Calculations on Ti on Si's site next to interstitial O in 4H-SiC (space group P63mc) (4H polytype, charge +1, spin 1/2, on the quasi-cubic site of Si, about Cs symmetry, nucleus: Si with 4 C at 1.84 to 1.88 Å, 1.84 Å from the atom with the most spin, mean of 2 alike) with DD-PBE0 on HSE06 geometries (remark: the isotropic part lacks core polarization) yield an isotropic ²⁹Si hyperfine coupling a of 20.9 MHz and an axial ²⁹Si hyperfine coupling b (A∥ = a + 2b) of -0.63 MHz. With r²SCAN on HSE06 geometries, we obtain for the Se_Si-Bi_Si associate in silicon-I (charge 0, spin 1/2, about C3v symmetry, nucleus: Si with 3 Si at 2.33 to 2.34 Å and 1 Se at 2.44 Å, with the most spin, mean of 3 alike) (remark: probably depends on the cell's size; the isotropic part lacks core polarization) an isotropic ²⁹Si hyperfine coupling a of -29.2 MHz and an axial ²⁹Si hyperfine coupling b (A∥ = a + 2b) of -12.2 MHz.